First-principles data

clean Si(001)-2×1, gain peak (mostly the Si-H stretch of SiH bonded to Ge and two Si) in the infrared difference spectrum (after less before, reacting groups only, field normal to the surface, 20 cm-1 line width) of the step Si2H6(g) → Si2H5* + H* (at the two atoms of one dimer (bare Si and bare Ge)), 2.4 nm² cell / r2SCAN+rVV10 (remark: the product may have lower forms) / harmonic wavenumber 2156 cm-1
α-cristobalite SiO2(101) with 4.9 single silanols per nm², band of the O-H stretch of OH bonded to Hf and Si (one mode per cell) at the reacting site before the step Hf-O-H* + ZrCl4 → Hf-O-ZrCl3* + HCl (earlier: HfCl4 binds at O-H and loses Cl as HCl, then H2O replaces the grafted group's Cl with OH, releasing HCl (three times)), 1.6 nm² cell / PBEsol (remark: such values missed their lab check in r2SCAN+rVV10) / harmonic wavenumber 3541 cm-1